a-In-Ga-O (cation ratio In:Ga = 3:1), O atom (bonded to 2 In and 1 Ga; to 3 In and 1 Ga without the defect; 2.78 Å from the defect) at interstitial H (charge -1; as H on metal; nearest metals In at 1.8 Å, In at 2.0 Å, Ga at 3.3 Å, Ga at 3.4 Å and Ga at 3.5 Å) by HSE06 on r2SCAN geometries (remark: such values missed their lab check; a learned potential made the glass; usually not the lowest form at this charge; includes a lasting rearrangement of the glass) -> ¹⁷O NMR quadrupolar coupling parameter C_Q -4.15 MHz
InGaZnO4 (amorphous), O atom (bonded to 2 In and 1 Zn; 3.31 Å from the defect) at an O vacancy (charge 0; the missing O was bonded to 2 Ga and 2 Zn; nearest metals Ga at 1.4 Å, Zn at 1.6 Å, Zn at 2.3 Å, Ga at 2.4 Å and Zn at 3.5 Å) by HSE06 on r2SCAN geometries (remark: such values missed their lab check; a learned potential made the glass) -> ¹⁷O NMR quadrupolar coupling parameter C_Q 4.78 MHz